DFT results

- Ir₃Sn₇ (Im3̄m), r²SCAN geometry: r2SCAN + SOC + Boltzmann transport with a constant mean free path (remark: the same calculation in r2SCAN missed its lab check) apparent carrier density 1/(e·abs(⟨RH⟩)) at 295 K 0.0731 ×10²² cm⁻³, ratio of Hall mobility to mean free path (in nm) at 295 K 8.95 cm²/(V s)
- H₃O⁺-mediated Al–Sb bond hydrolysis in Al(OH)₂(H₂O)–SbH₂ (AlSb cluster model) in aqueous solution, 3 additional explicit water molecules, 1 M etchant, hydrolysis: r2SCAN-D4/SMD//B3LYP-D4 (remark: this method missed its lab check; in ωB97M-V/SMD it lies below a neighboring minimum, so is no barrier from that side; includes the metal's uptake of water; the metal may hold too few waters) Gibbs free energy change from the isolated reactants to the second transition state (hydrogen transfer) at 25 °C -10.9 kJ mol⁻¹
- amorphous Ga-Zn mixed oxide with a molar Ga-to-Zn ratio of 1:2, Ga atom (bonded to 4 O; 2.93 Å from the defect) at interstitial H (charge +1; as a hydroxyl; nearest metals Zn at 2.5 Å, Zn at 2.5 Å, Zn at 2.5 Å, Zn at 2.9 Å and Ga at 2.9 Å): DFT-r2SCAN (remark: such values missed their lab check; a learned potential made the glass) NQCC C_Q for Ga-71 10.9 MHz, asymmetry ηQ of the quadrupole coupling tensor 0.63
- CH₃CCH* → CH₂CCH* + H* on Cu(111): optB88-vdW//rev-vdW-DF2 (remark: not checked against measurements) energy of reaction with all species adsorbed separately 0.80 eV
- a-InGaZnO (In:Ga:Zn = 1:1:2), O atom (bonded to 1 In, 1 Ga and 2 Zn at 1.91 to 2.21 Å), non-defective cell, melt-quench realization 1: DFT-r2SCAN (remark: such values missed their lab check; a learned potential made the glass; the sign means little, as η is near 1) NQCC C_Q for ¹⁷O -2.03 MHz, asymmetry ηQ of the quadrupole coupling tensor 0.91
- hydroxylated monoclinic ZrO₂(1̄11) facet bearing 4.5 bridging OH groups per square nanometer, HfCl4 adsorbed on a full inhibitor layer of acetylacetone (enol) (bound by Hacac + OH* → C5H7O2* + H2O; 3.0 per nm²), A = 1.33 nm² per cell: rev-vdW-DF2//r2SCAN+rVV10 (remark: not checked against measurements; the adsorbed precursor has a lower state, perhaps behind a barrier) molecular adsorption energy (negative if bound) -0.32 eV
- amorphous form of InGaZnO₄, O atom (bonded to 1 In, 2 Ga and 1 Zn; 2.57 Å from the defect) at interstitial H (charge -1; as H on metal; nearest metals Zn at 1.6 Å, Zn at 1.7 Å, Ga at 2.5 Å, Ga at 2.8 Å and In at 3.5 Å): HSE06 on r2SCAN geometries (remark: such values missed their lab check; a learned potential made the glass; usually not the lowest form at this charge; includes a lasting rearrangement of the glass) NQCC C_Q for ¹⁷O 2.81 MHz
- the gas-phase dissociation AsH2(NCO) → AsH(NCO) + H: CCSD(T)//ωB97X-D3(BJ) (remark: not checked against measurements) energy required to break the bond at T = 0 K 2.94 eV
- silicon-rich hydrogenated amorphous silicon nitride (SiN:H) with 13% H (modelled as Si52N56H16), reaction Si-Si + H2O → Si-OH + H-Si of one molecule with one Si-Si bond, at one 2.34 Å bond picked as typical, with the attacked Si bonded to 3 N and 1 Si, and the leaving Si to 2 N and 2 Si at angles of 98°, 118° and 121° to the bond, at the transition state: r2SCAN+rVV10 (remark: the glass is a bond-switching model; leaves out any barrier to the bond's final parting) Bader effective charge of the Si being attacked 2.82 e, QTAIM charge of the leaving Si atom 1.56 e, QTAIM charge of the molecule's O atom -1.34 e, Bader effective charge of the H atom that undergoes transfer 0.04 e
- Si₀.₅Ge₀.₅(100)-2×1 with one H per dimer atom, post-adsorption of 2.4 HCl/nm², removal of one surface atom as GeH2(g), surface area of 1.23 nm² per cell: r2SCAN+rVV10 (remark: not checked against measurements; a rebuilt layer, which a real surface needn't reach; an upper bound; one random arrangement of the alloy) lowest removal energy found among the sites, with any ligands supplied by the surface 3.06 eV
- a-InGaZnO (In:Ga:Zn = 1:3:6), In atom (neighbours O at 2.06, 2.07, 2.10, 2.13 and 2.24 Å; nearest metal Zn at 3.20 Å; 5.04 Å from the defect) at an O vacancy (charge +1; the missing O was bonded to 2 Ga and 1 Zn; nearest metals Ga at 1.7 Å, Zn at 2.6 Å, Zn at 3.1 Å, Ga at 3.2 Å and Zn at 3.5 Å): DFT-r2SCAN (remark: not checked against measurements; a learned potential made the glass; this method's Ga and In couplings were 30 to 70% too small in two measured radicals; the isotropic part lacks core polarization; this form is never the stable one in HSE06) ¹¹⁵In isotropic hyperfine coupling constant 261 MHz, principal hyperfine parameter Aii of ¹¹⁵In (smallest in magnitude) 256 MHz, ¹¹⁵In hyperfine interaction along the principal axis of second-strongest coupling 257 MHz, largest-magnitude principal value of the ¹¹⁵In hyperfine tensor 271 MHz
- brookite TiO2 with 4 Al for Ti and 2 O vacancies in 8 formula units, lowest arrangement found, stress-free: r2SCAN+rVV10 (remark: this method missed its lab check; the rutile cell is probably only metastable; the brookite cell is partly reconstructed; these methods wrongly put other TiO2 phases below rutile; the brookite cell's phonons weren't tested) energy relative to rutile -163.7 meV per formula unit
- Pb adatom on free-standing 1H-WSe₂ monolayer with a W monovacancy, transition state for permeation through the layer: r2SCAN+rVV10 out-of-plane position relative to the sheet center plane 1.72 Å, QTAIM charge of Pb 0.90 e, atomic moment of lead by Hirshfeld analysis 0.04 μB, net spin moment 2 μB, r_min(Pb–Se) 2.58 Å, deformation energy of the sheet 1.96 eV
- silver (Fm3̄m), freestanding nanowire (growth direction [100], diameter 0.87 nm), 14-atom repeat unit, axial transport at 300 K: DFT-r2SCAN (remark: not checked against measurements) Sharvin conductance 6.95 G₀, specific ballistic conductance Gb/A 0.913 ×10¹⁵ S/m², ballistic conductance per area normalized to the bulk value 1.07, conductivity relative to bulk at the same constant relaxation time 0.780
- a-Si₃N₄ slab terminated by NH₂ (4.3 nm⁻²) and NH (4.3 nm⁻²), reaction [C4H8O]* + Mo(PhEt)2 → [C4H8O]Mo(PhEt)* + PhEt (Mo(PhEt)2 = bis(ethylbenzene)molybdenum) at a full inhibitor layer of butanal (bound by butanal → C4H8O*; 0.9 per nm²), A = 1.16 nm² per cell: r2SCAN+rVV10 (remark: not checked against measurements; from a constrained structure, not a true saddle; its edge-sharing tetrahedra may be unusually reactive; one patch of a glass that a learned potential made; the slab has a lower form) ETS relative to the separated reactants 1.05 eV
- ruthenium at the coincidence-lattice interface of copper (111) with the (0001) face of β-phase Si₃N₄, one solute per 0.50 nm² of interface, lattice-matched at 9:1 surface cells with a 0° twist, mismatch strain of -0.3% and -0.3% taken up by Si₃N₄: DFT-r2SCAN (remark: not checked against measurements; an idealized interface, with no sites tried inside the Si3N4; the conductor would break within itself first; the fracture surfaces are metastable; includes a transfer of charge that parted faces wouldn't have) E_seg^FS, solute from a bulk substitutional site in Cu to the Si₃N₄ fracture surface (negative = binding) 0.29 eV
- Si-terminated IrSi(011) slab (axes b < a < c) carrying adsorbed SiCH₂CHCH₂: optB88-vdW//rev-vdW-DF2 (remark: the same calculation in rev-vdW-DF2 missed its lab check) formation energy referenced to gas-phase CH₄, SiH₄ and H₂ 1.24 eV
- SiH on the mixed nickel/silicon-terminated NiSi (111) surface: rev-vdW-DF2 net Bader charge of the adsorbate 0.06 e, ΔWF on adsorption, 1.16 nm² per adsorbate -0.04 eV, ω_max of the adsorbate (harmonic) 2076 cm^-1
- amorphous In-Ga oxide (In:Ga = 1:1), O atom (neighbours Ga at 1.87 Å (which has 4 O), Ga at 1.88 Å (4 O), Ga at 1.91 Å (3 O); 3.16 Å from the defect) at an O vacancy (charge 0; the missing O was bonded to 2 In and 1 Ga; nearest metals Ga at 1.5 Å, In at 1.7 Å, In at 2.7 Å, Ga at 3.1 Å and Ga at 3.2 Å): r2SCAN with a full core hole (remark: such values missed their lab check; a learned potential made the glass) chemical shift of the O K absorption edge onset vs. the same atom with the defect absent -0.27 eV, O K-edge absorption centroid shift relative to the same atom without the defect 0.21 eV
- monoclinic HfO₂, space group P21/c, with Al on 12.5% and Nb on 12.5% of cation sites, 0 GPa, Hf₂₄Al₄Nb₄O₆₄ quasirandom supercell, single configuration: r2SCAN+rVV10 (remark: not checked against measurements) pseudocubic lattice parameter, shortest axis 5.036 Å, bpc (apc ≤ bpc ≤ cpc) 5.065 Å, longest edge of the pseudocubic cell 5.276 Å
- zinc-blende gallium phosphide, H_{P}, charge state 0, off-center H resembling a vacancy-interstitial pair, defect density 1e20 cm⁻³: r2SCAN + T-matrix and Boltzmann transport (remark: this method missed its lab check) phonon heat conductivity at a temperature of 200 K 45.5 W/mK, phonon heat conductivity at a temperature of 400 K 25.7 W/mK, phonon heat conductivity at a temperature of 600 K 18.8 W/mK
- the aqueous cleavage of the Y-O bond of Y(OH)2(H2O)-OSi(OH)3 (a cluster model of a silicate of Y) by F⁻, 3 further explicit waters, etchant at 1 mol/L, a path on which the metal first binds the new group: ωB97M-V/SMD//B3LYP-D4 (remark: this method missed its lab check; rough, as its top isn't a saddle; the metal has fewer neighbors than in many solids, so may react far more easily than its film; the metal may hold too few waters; ωB97M-V's barriers on metals are below measured ones; forms with a further bridge, which can be much lower, were left out) in vacuo electronic energy contribution to the free energy of activation at 25 °C 52.2 kJ mol⁻¹, contribution of implicit solvation to the free energy of activation at 25 °C -13.6 kJ mol⁻¹, ΔZPE‡ at 25 °C -0.4 kJ mol⁻¹, thermal enthalpy term ΔH‡_therm of the Gibbs energy of activation at 25 °C -3.4 kJ mol⁻¹, −TΔS contribution to ΔG‡ at 25 °C 6.7 kJ mol⁻¹
- pristine W(110), reaction [C6H5N3]* + Mo(CO)6 → [C6H5N3]Mo(CO)5* + CO at a full inhibitor layer of benzotriazole (bound by benzotriazole → C6H5N3*; 2.0 per nm²), A = 1.48 nm² per cell: r2SCAN+rVV10 (remark: not checked against measurements) ETS relative to the separated reactants 0.67 eV, activation energy from the adsorbed state 1.29 eV, ΔE_rxn (separated reactants → adsorbed products) -2.15 eV, overall reaction energy, separated reactants to separated products -0.04 eV
- H_i in a-In-Ga-Zn-O (In:Ga:Zn = 4:1:1), site-averaged: DFT-HSE06 (remark: a learned potential made the glass; probably too shallow; leaves out levels buried in the valence band, so may be too shallow) filled Kohn-Sham level of H relative to the conduction band minimum, charge -1 -1.73 eV